Co3CuAl4 (space group P4/mmm), (110) face | r2SCAN meta-GGA | surface energy σ 2.06 J m-2